Relaxed structures from a DFT study of the ligand transfer F* + HI → I* + HF, which hands I to a top Ga atom (originally bonded to 5 F) on GaF3(01-12) at its fivefold site

They can include metastable forms and reference structures, such as a clean host or a free molecule. Learned potentials proposed many of the starting structures, and made any amorphous part.

A slab (F144Ga48HI), relaxed in r2SCAN+rVV10 with the first 56 atoms held:
194
Lattice="14.2072 0 0 0.9766 14.1736 0 0 0 25" pbc="T T F"
F 6.819 0.623 6
F 13.922 0.623 6
F 3.511 4.167 6.001
F 10.614 4.166 6
F 7.306 7.71 6
F 14.411 7.71 6.001
F 3.999 11.253 6.001
F 11.103 11.253 6
F 2.131 0.551 7.268
F 9.235 0.551 7.268
F 4.355 1.89 7.332
F 11.459 1.89 7.331
F 5.927 4.095 7.269
F 13.031 4.095 7.268
F 1.047 5.433 7.332
F 8.151 5.433 7.331
F 2.62 7.638 7.269
F 9.723 7.638 7.268
F 4.843 8.977 7.332
F 11.947 8.977 7.331
F 6.415 11.182 7.269
F 13.519 11.181 7.268
F 1.536 12.52 7.332
F 8.639 12.52 7.331
Ga 0.254 0.226 7.605
Ga 7.357 0.226 7.605
Ga 4.05 3.77 7.606
Ga 11.153 3.77 7.605
Ga 0.742 7.313 7.606
Ga 7.846 7.313 7.605
Ga 4.538 10.857 7.606
Ga 11.642 10.857 7.605
Ga 3.792 0.278 8.02
Ga 10.896 0.278 8.02
Ga 0.484 3.821 8.02
Ga 7.588 3.821 8.02
Ga 4.28 7.365 8.02
Ga 11.384 7.365 8.02
Ga 0.973 10.908 8.02
Ga 8.076 10.908 8.02
F 7.137 2.047 8.249
F 14.241 2.047 8.249
F 2.252 3.317 8.225
F 9.355 3.317 8.225
F 3.829 5.591 8.25
F 10.933 5.591 8.249
F 6.048 6.86 8.226
F 13.151 6.86 8.225
F 7.626 9.134 8.249
F 14.729 9.134 8.25
F 2.74 10.403 8.226
F 9.844 10.403 8.225
F 4.318 12.678 8.249
F 11.421 12.678 8.249
F 6.536 13.947 8.225
F 13.639 13.947 8.225
F 4.575 3.443 9.463
F 11.673 3.445 9.463
F 1.236 7.018 9.505
F 8.375 6.99 9.463
F 5.064 10.533 9.463
F 12.161 10.535 9.467
F 1.753 14.071 9.461
F 8.854 14.078 9.467
F 3.418 0.879 9.71
F 10.518 0.878 9.71
F 7.215 4.423 9.71
F 14.317 4.419 9.708
F 3.914 7.973 9.706
F 11.031 7.968 9.714
F 7.702 11.511 9.709
F 14.802 11.499 9.711
F 6.268 7.977 10.846
F 2.95 11.512 10.846
F 5.767 0.886 10.861
F 12.868 0.886 10.853
F 1.016 2.233 10.858
F 8.115 2.244 10.875
F 2.465 4.419 10.854
F 9.564 4.429 10.857
F 4.83 5.779 10.862
F 11.916 5.786 10.875
F 13.378 7.981 10.938
F 1.502 9.317 10.929
F 8.609 9.333 10.873
F 10.05 11.52 10.857
F 5.297 12.873 10.873
F 12.397 12.874 10.874
Ga 0.466 0.464 11.21
Ga 7.571 0.469 11.218
Ga 4.268 4.011 11.213
Ga 11.371 4.011 11.214
Ga 8.068 7.556 11.213
Ga 4.75 11.095 11.213
Ga 11.854 11.097 11.219
Ga 0.972 7.541 11.309
Ga 4.024 0.472 11.479
Ga 11.127 0.474 11.479
Ga 0.72 4.002 11.471
Ga 7.822 4.019 11.478
Ga 4.528 7.555 11.464
Ga 11.624 7.561 11.486
Ga 1.204 11.1 11.475
Ga 8.309 11.106 11.478
F 2.215 0.052 11.826
F 9.317 0.055 11.829
F 3.736 2.301 11.839
F 10.832 2.301 11.837
F 6.014 3.596 11.829
F 13.115 3.579 11.817
F 7.532 5.848 11.838
F 2.743 7.097 11.818
F 9.811 7.14 11.824
F 4.233 9.383 11.839
F 11.314 9.391 11.842
F 6.501 10.685 11.825
F 13.599 10.688 11.833
F 0.907 12.933 11.826
F 8.015 12.934 11.841
F 0.422 5.812 11.853
F 0.093 1.102 12.977
F 7.203 1.106 12.989
F 3.897 4.649 12.985
F 10.994 4.642 12.982
F 7.702 8.194 12.985
F 4.386 11.738 12.981
F 11.473 11.739 12.984
F 0.699 8.084 13.112
F 4.562 0.133 13.237
F 11.661 0.133 13.236
F 1.267 3.625 13.219
F 8.355 3.677 13.236
F 5.104 7.209 13.21
F 12.134 7.211 13.242
F 1.77 10.804 13.216
F 8.842 10.765 13.237
F 2.476 1.032 14.447
F 13.372 4.553 14.412
F 3.025 8.126 14.418
F 13.85 11.704 14.421
F 9.576 1.025 14.459
F 4.847 2.444 14.475
F 11.955 2.435 14.483
F 6.268 4.565 14.46
F 1.558 5.918 14.455
F 8.652 5.984 14.473
F 10.073 8.115 14.469
F 5.367 9.538 14.472
F 12.434 9.537 14.487
F 6.756 11.667 14.452
F 2.052 13.08 14.454
F 9.131 13.073 14.483
Ga 0.672 0.693 14.662
Ga 7.774 0.698 14.679
Ga 4.462 4.241 14.674
Ga 11.572 4.235 14.669
Ga 8.276 7.783 14.672
Ga 4.954 11.335 14.671
Ga 12.06 11.334 14.669
Ga 1.25 7.729 14.903
Ga 4.794 7.772 15.044
Ga 4.272 0.681 15.094
Ga 11.38 0.672 15.098
Ga 0.963 4.202 15.057
Ga 8.073 4.22 15.093
Ga 11.878 7.76 15.092
Ga 1.446 11.329 15.061
Ga 8.557 11.309 15.094
F 0.929 9.531 15.322
F 13.237 0.237 15.363
F 6.128 0.25 15.375
F 0.514 2.358 15.425
F 7.614 2.372 15.438
F 2.826 3.795 15.395
F 9.925 3.779 15.364
F 4.326 5.927 15.423
F 11.411 5.897 15.441
F 6.631 7.332 15.373
F 13.691 7.286 15.352
F 8.106 9.455 15.432
F 3.315 10.871 15.366
F 10.412 10.883 15.371
F 4.794 13.005 15.438
F 11.892 13.001 15.442
F 3.916 1.248 16.701
F 11.027 1.231 16.707
F 0.523 4.686 16.685
F 7.722 4.79 16.7
F 4.456 8.333 16.68
F 11.538 8.296 16.717
F 1.119 11.895 16.677
F 8.189 11.855 16.705
I 1.931 7.427 17.586
H 0.498 6.708 17.857

A slab (F144Ga48HI), relaxed in r2SCAN+rVV10 with the first 56 atoms held:
194
Lattice="14.2072 0 0 0.9766 14.1736 0 0 0 25" pbc="T T F"
F 6.819 0.623 6
F 13.922 0.623 6
F 3.511 4.167 6.001
F 10.614 4.166 6
F 7.306 7.71 6
F 14.411 7.71 6.001
F 3.999 11.253 6.001
F 11.103 11.253 6
F 2.131 0.551 7.268
F 9.235 0.551 7.268
F 4.355 1.89 7.332
F 11.459 1.89 7.331
F 5.927 4.095 7.269
F 13.031 4.095 7.268
F 1.047 5.433 7.332
F 8.151 5.433 7.331
F 2.62 7.638 7.269
F 9.723 7.638 7.268
F 4.843 8.977 7.332
F 11.947 8.977 7.331
F 6.415 11.182 7.269
F 13.519 11.181 7.268
F 1.536 12.52 7.332
F 8.639 12.52 7.331
Ga 0.254 0.226 7.605
Ga 7.357 0.226 7.605
Ga 4.05 3.77 7.606
Ga 11.153 3.77 7.605
Ga 0.742 7.313 7.606
Ga 7.846 7.313 7.605
Ga 4.538 10.857 7.606
Ga 11.642 10.857 7.605
Ga 3.792 0.278 8.02
Ga 10.896 0.278 8.02
Ga 0.484 3.821 8.02
Ga 7.588 3.821 8.02
Ga 4.28 7.365 8.02
Ga 11.384 7.365 8.02
Ga 0.973 10.908 8.02
Ga 8.076 10.908 8.02
F 7.137 2.047 8.249
F 14.241 2.047 8.249
F 2.252 3.317 8.225
F 9.355 3.317 8.225
F 3.829 5.591 8.25
F 10.933 5.591 8.249
F 6.048 6.86 8.226
F 13.151 6.86 8.225
F 7.626 9.134 8.249
F 14.729 9.134 8.25
F 2.74 10.403 8.226
F 9.844 10.403 8.225
F 4.318 12.678 8.249
F 11.421 12.678 8.249
F 6.536 13.947 8.225
F 13.639 13.947 8.225
F 4.574 3.439 9.462
F 11.671 3.446 9.463
F 1.227 7.032 9.525
F 8.378 6.989 9.458
F 5.066 10.53 9.463
F 12.161 10.538 9.468
F 1.753 14.071 9.46
F 8.852 14.078 9.467
F 3.419 0.878 9.711
F 10.516 0.878 9.709
F 7.213 4.424 9.709
F 14.321 4.416 9.71
F 3.899 7.992 9.694
F 11.037 7.971 9.714
F 7.699 11.512 9.709
F 14.806 11.492 9.714
F 4.831 5.776 10.838
F 6.269 7.979 10.821
F 2.954 11.505 10.846
F 5.766 0.886 10.861
F 12.867 0.887 10.851
F 1.018 2.233 10.859
F 8.112 2.246 10.876
F 2.466 4.419 10.857
F 9.561 4.431 10.857
F 11.913 5.787 10.872
F 8.606 9.335 10.873
F 10.047 11.523 10.856
F 5.296 12.871 10.878
F 12.395 12.876 10.875
F 13.385 7.988 10.969
F 1.506 9.315 10.956
Ga 0.464 0.465 11.209
Ga 7.57 0.47 11.218
Ga 4.266 4.011 11.211
Ga 11.37 4.012 11.216
Ga 8.067 7.557 11.206
Ga 4.751 11.092 11.211
Ga 11.853 11.098 11.221
Ga 0.976 7.54 11.353
Ga 4.527 7.554 11.426
Ga 4.022 0.472 11.48
Ga 11.126 0.475 11.478
Ga 0.719 4 11.477
Ga 7.821 4.021 11.476
Ga 11.624 7.563 11.486
Ga 1.204 11.099 11.482
Ga 8.31 11.108 11.477
F 2.215 0.05 11.825
F 9.315 0.056 11.829
F 3.737 2.302 11.842
F 10.828 2.302 11.834
F 6.012 3.602 11.829
F 13.113 3.575 11.815
F 7.526 5.852 11.834
F 2.762 7.089 11.821
F 9.805 7.14 11.815
F 4.25 9.374 11.848
F 11.307 9.395 11.837
F 6.501 10.684 11.826
F 13.598 10.692 11.839
F 0.906 12.934 11.822
F 8.013 12.934 11.842
F 0.42 5.806 11.861
F 0.093 1.099 12.975
F 7.199 1.107 12.989
F 10.985 4.637 12.982
F 3.906 4.663 12.985
F 7.679 8.194 12.98
F 4.385 11.723 12.986
F 11.465 11.744 12.983
F 4.561 0.125 13.236
F 11.657 0.138 13.236
F 1.272 3.622 13.223
F 8.343 3.686 13.239
F 5.133 7.188 13.166
F 12.125 7.205 13.233
F 0.762 8.054 13.167
F 1.783 10.825 13.219
F 8.835 10.763 13.238
F 2.48 1.033 14.44
F 13.365 4.559 14.396
F 10.07 8.135 14.401
F 6.746 11.649 14.447
F 13.845 11.726 14.42
F 9.569 1.027 14.455
F 4.853 2.444 14.455
F 11.949 2.441 14.49
F 6.259 4.576 14.469
F 1.571 5.913 14.453
F 8.641 5.994 14.481
F 3.073 8.141 14.496
F 12.428 9.547 14.478
F 2.058 13.084 14.462
F 9.122 13.074 14.485
F 5.364 9.524 14.552
Ga 0.672 0.695 14.663
Ga 7.771 0.702 14.678
Ga 4.459 4.236 14.673
Ga 11.572 4.243 14.673
Ga 8.29 7.793 14.656
Ga 12.058 11.339 14.668
Ga 4.946 11.351 14.678
Ga 1.244 7.704 15.027
Ga 4.824 7.736 14.958
Ga 4.271 0.692 15.089
Ga 11.377 0.677 15.099
Ga 0.958 4.215 15.061
Ga 8.073 4.219 15.099
Ga 11.86 7.768 15.083
Ga 1.435 11.333 15.064
Ga 8.558 11.31 15.094
F 13.642 7.275 15.329
F 0.907 9.552 15.286
F 13.233 0.24 15.361
F 6.125 0.252 15.372
F 0.521 2.358 15.418
F 7.606 2.375 15.44
F 2.84 3.805 15.406
F 9.917 3.78 15.362
F 11.375 5.905 15.43
F 4.342 5.951 15.428
F 6.625 7.344 15.368
F 8.107 9.449 15.437
F 3.323 10.869 15.387
F 10.405 10.889 15.37
F 4.796 13.016 15.448
F 11.882 13.006 15.439
F 11.009 1.23 16.706
F 3.924 1.269 16.694
F 0.5 4.665 16.682
F 7.703 4.798 16.699
F 11.431 8.326 16.678
F 8.161 11.847 16.701
F 1.133 11.912 16.68
F 4.614 8.297 16.764
H 3.628 8.049 17.166
I 1.816 7.442 17.576

A slab (F143Ga48I), relaxed in r2SCAN+rVV10 with the first 56 atoms held:
192
Lattice="14.2072 0 0 0.9766 14.1736 0 0 0 25" pbc="T T F"
F 6.819 0.623 6
F 13.922 0.623 6
F 3.511 4.167 6.001
F 10.614 4.166 6
F 7.306 7.71 6
F 14.411 7.71 6.001
F 3.999 11.253 6.001
F 11.103 11.253 6
F 2.131 0.551 7.268
F 9.235 0.551 7.268
F 4.355 1.89 7.332
F 11.459 1.89 7.331
F 5.927 4.095 7.269
F 13.031 4.095 7.268
F 1.047 5.433 7.332
F 8.151 5.433 7.331
F 2.62 7.638 7.269
F 9.723 7.638 7.268
F 4.843 8.977 7.332
F 11.947 8.977 7.331
F 6.415 11.182 7.269
F 13.519 11.181 7.268
F 1.536 12.52 7.332
F 8.639 12.52 7.331
Ga 0.254 0.226 7.605
Ga 7.357 0.226 7.605
Ga 4.05 3.77 7.606
Ga 11.153 3.77 7.605
Ga 0.742 7.313 7.606
Ga 7.846 7.313 7.605
Ga 4.538 10.857 7.606
Ga 11.642 10.857 7.605
Ga 3.792 0.278 8.02
Ga 10.896 0.278 8.02
Ga 0.484 3.821 8.02
Ga 7.588 3.821 8.02
Ga 4.28 7.365 8.02
Ga 11.384 7.365 8.02
Ga 0.973 10.908 8.02
Ga 8.076 10.908 8.02
F 7.137 2.047 8.249
F 14.241 2.047 8.249
F 2.252 3.317 8.225
F 9.355 3.317 8.225
F 3.829 5.591 8.25
F 10.933 5.591 8.249
F 6.048 6.86 8.226
F 13.151 6.86 8.225
F 7.626 9.134 8.249
F 14.729 9.134 8.25
F 2.74 10.403 8.226
F 9.844 10.403 8.225
F 4.318 12.678 8.249
F 11.421 12.678 8.249
F 6.536 13.947 8.225
F 13.639 13.947 8.225
F 4.574 3.45 9.468
F 11.667 3.436 9.458
F 1.218 7.042 9.537
F 8.381 6.993 9.467
F 5.068 10.541 9.462
F 12.155 10.528 9.473
F 1.749 14.069 9.459
F 8.854 14.081 9.468
F 3.421 0.882 9.709
F 10.515 0.872 9.711
F 7.217 4.432 9.708
F 14.318 4.409 9.709
F 3.934 7.964 9.713
F 10.984 8.027 9.675
F 7.712 11.516 9.709
F 14.794 11.483 9.714
F 11.899 5.784 10.81
F 2.945 11.516 10.832
F 5.77 0.892 10.86
F 12.86 0.882 10.852
F 1.012 2.23 10.857
F 8.119 2.25 10.873
F 2.464 4.421 10.864
F 9.564 4.434 10.854
F 4.843 5.779 10.869
F 6.285 7.99 10.881
F 13.381 7.992 10.926
F 8.619 9.338 10.873
F 10.055 11.508 10.87
F 5.302 12.879 10.869
F 12.387 12.867 10.891
F 1.495 9.308 10.978
Ga 0.464 0.461 11.209
Ga 7.569 0.475 11.219
Ga 4.267 4.018 11.224
Ga 11.367 4.005 11.207
Ga 8.076 7.561 11.217
Ga 4.744 11.101 11.214
Ga 11.857 11.091 11.225
Ga 0.975 7.538 11.395
Ga 11.624 7.565 11.369
Ga 4.023 0.475 11.481
Ga 11.124 0.474 11.481
Ga 0.721 3.997 11.48
Ga 7.819 4.024 11.473
Ga 4.53 7.555 11.485
Ga 1.207 11.099 11.479
Ga 8.304 11.111 11.481
F 2.215 0.049 11.82
F 9.313 0.056 11.83
F 3.74 2.304 11.839
F 10.821 2.301 11.84
F 6.021 3.601 11.834
F 13.103 3.573 11.802
F 14.595 5.798 11.845
F 7.55 5.857 11.845
F 2.753 7.077 11.829
F 9.839 7.15 11.816
F 4.221 9.388 11.819
F 6.503 10.689 11.82
F 13.593 10.684 11.84
F 0.895 12.931 11.813
F 8.018 12.939 11.845
F 11.334 9.368 11.866
F 0.083 1.085 12.971
F 7.209 1.122 12.992
F 3.906 4.65 12.999
F 10.993 4.655 12.975
F 7.833 8.215 13.01
F 11.453 11.688 13.008
F 4.385 11.759 12.971
F 12.137 7.135 13.122
F 11.639 0.113 13.239
F 4.58 0.152 13.234
F 1.254 3.615 13.224
F 8.364 3.687 13.233
F 5.135 7.209 13.21
F 0.685 8.001 13.208
F 1.772 10.826 13.213
F 8.848 10.785 13.245
F 13.342 4.598 14.333
F 5.387 9.558 14.315
F 2.478 1.017 14.423
F 11.976 2.42 14.439
F 8.733 6.007 14.408
F 3.058 8.138 14.395
F 6.752 11.691 14.448
F 13.799 11.657 14.413
F 9.576 1.038 14.464
F 4.826 2.469 14.51
F 6.275 4.564 14.489
F 1.485 5.907 14.454
F 2.037 13.065 14.451
F 9.126 13.095 14.503
Ga 0.673 0.675 14.657
Ga 7.772 0.727 14.687
Ga 11.593 4.208 14.653
Ga 4.448 4.274 14.706
Ga 8.273 7.763 14.72
F 12.325 9.483 14.722
Ga 4.943 11.312 14.662
Ga 12.03 11.361 14.705
Ga 11.948 7.635 14.863
F 10.152 8.089 14.943
Ga 4.261 0.681 15.092
Ga 11.387 0.683 15.098
Ga 0.943 4.213 15.078
Ga 8.089 4.244 15.073
Ga 1.345 7.701 15.15
Ga 4.791 7.822 15.057
Ga 1.444 11.303 15.072
Ga 8.522 11.338 15.092
F 13.226 0.219 15.349
F 6.649 7.265 15.336
F 0.866 9.546 15.254
F 6.13 0.283 15.384
F 0.511 2.337 15.395
F 2.808 3.828 15.422
F 9.955 3.793 15.355
F 4.341 5.965 15.434
F 8.106 9.457 15.412
F 3.309 10.858 15.365
F 10.387 10.913 15.409
F 4.794 12.995 15.414
F 7.636 2.406 15.452
F 11.415 5.919 15.45
F 13.573 7.354 15.519
F 11.873 13.024 15.474
F 4.779 8.587 16.623
F 3.891 1.216 16.705
F 11.039 1.288 16.691
F 14.507 4.577 16.655
F 7.836 4.9 16.664
F 8.183 11.842 16.721
F 1.065 11.926 16.654
I 1.868 7.387 17.568

A slab (F144Ga48HI), relaxed in r2SCAN+rVV10 with the first 56 atoms held:
194
Lattice="14.2072 0 0 0.9766 14.1736 0 0 0 25" pbc="T T F"
F 6.819 0.623 6
F 13.922 0.623 6
F 3.511 4.167 6.001
F 10.614 4.166 6
F 7.306 7.71 6
F 14.411 7.71 6.001
F 3.999 11.253 6.001
F 11.103 11.253 6
F 2.131 0.551 7.268
F 9.235 0.551 7.268
F 4.355 1.89 7.332
F 11.459 1.89 7.331
F 5.927 4.095 7.269
F 13.031 4.095 7.268
F 1.047 5.433 7.332
F 8.151 5.433 7.331
F 2.62 7.638 7.269
F 9.723 7.638 7.268
F 4.843 8.977 7.332
F 11.947 8.977 7.331
F 6.415 11.182 7.269
F 13.519 11.181 7.268
F 1.536 12.52 7.332
F 8.639 12.52 7.331
Ga 0.254 0.226 7.605
Ga 7.357 0.226 7.605
Ga 4.05 3.77 7.606
Ga 11.153 3.77 7.605
Ga 0.742 7.313 7.606
Ga 7.846 7.313 7.605
Ga 4.538 10.857 7.606
Ga 11.642 10.857 7.605
Ga 3.792 0.278 8.02
Ga 10.896 0.278 8.02
Ga 0.484 3.821 8.02
Ga 7.588 3.821 8.02
Ga 4.28 7.365 8.02
Ga 11.384 7.365 8.02
Ga 0.973 10.908 8.02
Ga 8.076 10.908 8.02
F 7.137 2.047 8.249
F 14.241 2.047 8.249
F 2.252 3.317 8.225
F 9.355 3.317 8.225
F 3.829 5.591 8.25
F 10.933 5.591 8.249
F 6.048 6.86 8.226
F 13.151 6.86 8.225
F 7.626 9.134 8.249
F 14.729 9.134 8.25
F 2.74 10.403 8.226
F 9.844 10.403 8.225
F 4.318 12.678 8.249
F 11.421 12.678 8.249
F 6.536 13.947 8.225
F 13.639 13.947 8.225
F 4.57 3.45 9.469
F 11.667 3.43 9.454
F 1.223 7.032 9.528
F 8.376 6.994 9.467
F 5.076 10.542 9.46
F 12.132 10.556 9.507
F 1.754 14.067 9.457
F 8.851 14.084 9.469
F 3.415 0.883 9.708
F 10.513 0.864 9.712
F 7.21 4.431 9.707
F 14.316 4.405 9.71
F 3.932 7.968 9.711
F 10.977 8.023 9.671
F 7.729 11.515 9.715
F 14.789 11.509 9.7
F 12.863 0.876 10.847
F 9.557 4.435 10.849
F 11.895 5.775 10.789
F 2.957 11.523 10.804
F 5.763 0.898 10.857
F 1.008 2.226 10.87
F 8.111 2.253 10.876
F 2.459 4.418 10.866
F 4.838 5.783 10.869
F 6.282 7.994 10.883
F 13.383 7.981 10.911
F 1.512 9.302 10.945
F 8.617 9.342 10.879
F 10.068 11.521 10.94
F 5.302 12.883 10.872
F 12.393 12.86 10.937
Ga 0.461 0.455 11.205
Ga 7.564 0.477 11.222
Ga 4.263 4.022 11.223
Ga 11.361 4.004 11.2
Ga 8.076 7.565 11.218
Ga 4.75 11.105 11.212
Ga 11.868 11.084 11.305
Ga 0.974 7.536 11.376
Ga 11.623 7.554 11.36
Ga 1.216 11.094 11.436
Ga 4.02 0.48 11.478
Ga 11.119 0.472 11.48
Ga 0.714 3.996 11.481
Ga 7.814 4.028 11.473
Ga 4.528 7.561 11.483
Ga 8.309 11.116 11.495
F 2.213 0.05 11.822
F 9.306 0.063 11.836
F 3.734 2.308 11.841
F 10.815 2.305 11.825
F 6.014 3.606 11.837
F 13.098 3.576 11.806
F 14.598 5.798 11.844
F 7.541 5.86 11.843
F 2.751 7.081 11.827
F 9.833 7.141 11.812
F 4.219 9.396 11.817
F 13.632 10.646 11.823
F 6.501 10.695 11.826
F 0.918 12.921 11.824
F 8.004 12.946 11.847
F 11.329 9.343 11.864
F 0.077 1.065 12.98
F 7.185 1.129 12.99
F 3.895 4.656 12.997
F 10.981 4.651 12.968
F 7.823 8.216 13.011
F 4.381 11.768 12.978
F 12.137 7.067 13.094
F 11.557 11.621 13.111
F 4.563 0.156 13.239
F 11.661 0.166 13.228
F 1.241 3.614 13.231
F 8.35 3.693 13.236
F 5.118 7.218 13.214
F 0.685 8.006 13.187
F 1.858 10.827 13.153
F 8.833 10.789 13.258
F 13.341 4.613 14.348
F 5.341 9.572 14.325
F 13.888 11.737 14.313
F 2.45 1.011 14.414
F 9.552 1.094 14.431
F 11.981 2.445 14.435
F 1.497 5.916 14.445
F 8.71 6.012 14.415
F 3.04 8.153 14.403
F 4.808 2.476 14.511
F 6.26 4.574 14.491
F 12.319 9.432 14.514
F 6.749 11.684 14.481
F 9.11 13.115 14.512
Ga 11.581 4.228 14.649
F 2.028 13.071 14.636
Ga 0.648 0.714 14.674
Ga 7.757 0.74 14.683
Ga 4.439 4.285 14.704
Ga 8.265 7.774 14.724
Ga 4.94 11.328 14.67
Ga 11.94 7.643 14.813
F 10.14 8.085 14.931
Ga 12.127 11.32 14.885
Ga 1.437 11.286 14.951
Ga 4.248 0.693 15.089
Ga 11.352 0.715 15.074
Ga 0.938 4.232 15.078
Ga 8.078 4.251 15.076
Ga 1.32 7.699 15.128
Ga 4.777 7.825 15.062
Ga 8.552 11.34 15.109
F 0.84 9.563 15.189
F 6.631 7.278 15.334
F 13.214 0.246 15.377
F 6.11 0.302 15.388
F 0.502 2.365 15.423
F 2.801 3.834 15.422
F 9.945 3.808 15.356
F 11.409 5.934 15.441
F 4.32 5.973 15.441
F 8.091 9.459 15.425
F 3.262 10.905 15.388
F 10.383 10.893 15.405
F 4.779 13.002 15.425
F 11.83 13.095 15.379
F 7.614 2.416 15.457
F 13.567 7.353 15.484
F 4.758 8.594 16.627
F 12.866 10.99 16.613
F 3.839 1.215 16.697
F 11.029 1.332 16.672
F 0.339 4.624 16.665
F 7.815 4.897 16.67
H 13.921 11.339 16.728
F 0.835 11.704 16.668
F 8.18 11.855 16.73
I 1.819 7.481 17.565

A slab (F144Ga48HI), relaxed in r2SCAN+rVV10 with the first 56 atoms held:
194
Lattice="14.2072 0 0 0.9766 14.1736 0 0 0 25" pbc="T T F"
F 6.819 0.623 6
F 13.922 0.623 6
F 3.511 4.167 6.001
F 10.614 4.166 6
F 7.306 7.71 6
F 14.411 7.71 6.001
F 3.999 11.253 6.001
F 11.103 11.253 6
F 2.131 0.551 7.268
F 9.235 0.551 7.268
F 4.355 1.89 7.332
F 11.459 1.89 7.331
F 5.927 4.095 7.269
F 13.031 4.095 7.268
F 1.047 5.433 7.332
F 8.151 5.433 7.331
F 2.62 7.638 7.269
F 9.723 7.638 7.268
F 4.843 8.977 7.332
F 11.947 8.977 7.331
F 6.415 11.182 7.269
F 13.519 11.181 7.268
F 1.536 12.52 7.332
F 8.639 12.52 7.331
Ga 0.254 0.226 7.605
Ga 7.357 0.226 7.605
Ga 4.05 3.77 7.606
Ga 11.153 3.77 7.605
Ga 0.742 7.313 7.606
Ga 7.846 7.313 7.605
Ga 4.538 10.857 7.606
Ga 11.642 10.857 7.605
Ga 3.792 0.278 8.02
Ga 10.896 0.278 8.02
Ga 0.484 3.821 8.02
Ga 7.588 3.821 8.02
Ga 4.28 7.365 8.02
Ga 11.384 7.365 8.02
Ga 0.973 10.908 8.02
Ga 8.076 10.908 8.02
F 7.137 2.047 8.249
F 14.241 2.047 8.249
F 2.252 3.317 8.225
F 9.355 3.317 8.225
F 3.829 5.591 8.25
F 10.933 5.591 8.249
F 6.048 6.86 8.226
F 13.151 6.86 8.225
F 7.626 9.134 8.249
F 14.729 9.134 8.25
F 2.74 10.403 8.226
F 9.844 10.403 8.225
F 4.318 12.678 8.249
F 11.421 12.678 8.249
F 6.536 13.947 8.225
F 13.639 13.947 8.225
F 11.67 3.435 9.455
F 4.55 3.473 9.497
F 1.217 7.046 9.54
F 8.382 6.996 9.467
F 5.065 10.536 9.462
F 12.157 10.529 9.473
F 1.75 14.065 9.458
F 8.86 14.074 9.462
F 3.399 0.887 9.698
F 10.516 0.874 9.711
F 7.222 4.434 9.707
F 14.328 4.42 9.707
F 3.936 7.954 9.718
F 10.984 8.031 9.673
F 7.707 11.517 9.708
F 14.793 11.483 9.715
F 5.77 0.883 10.841
F 1.009 2.232 10.848
F 9.567 4.435 10.843
F 11.9 5.788 10.806
F 2.944 11.521 10.839
F 5.292 12.871 10.843
F 12.862 0.884 10.854
F 8.133 2.243 10.864
F 2.473 4.432 10.917
F 4.844 5.776 10.912
F 6.284 7.992 10.881
F 13.379 8.001 10.929
F 8.615 9.34 10.875
F 10.054 11.51 10.867
F 12.387 12.869 10.89
F 1.493 9.313 10.98
Ga 0.466 0.465 11.204
Ga 7.572 0.476 11.207
Ga 11.366 4.008 11.201
Ga 8.072 7.559 11.218
Ga 4.742 11.098 11.215
Ga 11.856 11.093 11.223
Ga 4.273 4.016 11.293
Ga 4.02 0.469 11.444
Ga 0.973 7.542 11.398
Ga 11.623 7.568 11.367
Ga 11.125 0.477 11.479
Ga 0.719 4.004 11.475
Ga 7.826 4.02 11.47
Ga 4.529 7.555 11.493
Ga 1.205 11.102 11.481
Ga 8.302 11.113 11.477
F 2.214 0.053 11.828
F 9.314 0.054 11.831
F 3.728 2.279 11.833
F 10.824 2.303 11.84
F 6.042 3.565 11.82
F 13.099 3.574 11.79
F 14.585 5.807 11.845
F 7.554 5.854 11.846
F 2.749 7.087 11.843
F 9.838 7.155 11.814
F 4.217 9.393 11.82
F 6.5 10.698 11.827
F 13.591 10.691 11.846
F 0.895 12.936 11.813
F 8.02 12.942 11.84
F 11.332 9.373 11.866
F 0.1 1.091 12.972
F 7.198 1.117 12.981
F 10.989 4.659 12.968
F 7.835 8.222 13.01
F 11.449 11.695 13.006
F 4.384 11.77 12.978
F 3.982 4.589 13.089
F 12.131 7.14 13.123
F 4.569 0.068 13.188
F 11.653 0.115 13.235
F 1.223 3.604 13.213
F 8.394 3.674 13.22
F 5.146 7.245 13.215
F 0.678 8.022 13.21
F 1.771 10.827 13.219
F 8.845 10.797 13.246
F 4.803 2.385 14.34
F 13.33 4.614 14.309
F 5.39 9.582 14.331
F 9.593 1.058 14.425
F 11.987 2.423 14.449
F 6.314 4.557 14.434
F 1.463 5.923 14.44
F 8.741 6.016 14.395
F 3.051 8.173 14.398
F 6.753 11.727 14.45
F 13.799 11.661 14.424
F 2.032 13.074 14.424
F 9.145 13.104 14.505
F 2.491 0.992 14.573
Ga 11.588 4.213 14.646
Ga 0.652 0.673 14.663
Ga 7.798 0.736 14.662
Ga 8.27 7.766 14.721
F 12.321 9.489 14.712
Ga 4.953 11.335 14.666
Ga 12.026 11.363 14.699
Ga 4.513 4.218 14.866
Ga 11.942 7.639 14.862
Ga 4.316 0.672 14.995
F 10.148 8.097 14.96
Ga 11.385 0.687 15.09
Ga 0.928 4.223 15.052
Ga 8.086 4.253 15.057
Ga 1.345 7.708 15.14
Ga 4.784 7.822 15.062
Ga 1.444 11.314 15.069
Ga 8.525 11.343 15.09
F 2.748 3.786 15.349
F 9.955 3.791 15.347
F 0.877 9.562 15.279
F 13.214 0.204 15.36
F 6.148 0.273 15.362
F 0.481 2.331 15.389
F 7.639 2.398 15.446
F 4.328 5.993 15.407
F 6.653 7.276 15.352
F 8.102 9.469 15.405
F 3.324 10.915 15.384
F 10.386 10.916 15.414
F 11.414 5.922 15.451
F 13.567 7.376 15.525
F 4.83 13.048 15.452
F 11.863 13.028 15.463
F 4.967 3.565 16.633
F 14.479 4.572 16.631
F 4.771 8.606 16.62
F 1.093 11.967 16.648
F 11.011 1.276 16.685
F 4.14 1.397 16.676
H 4.592 2.586 16.742
F 7.867 4.907 16.655
F 8.174 11.86 16.714
I 1.867 7.367 17.56
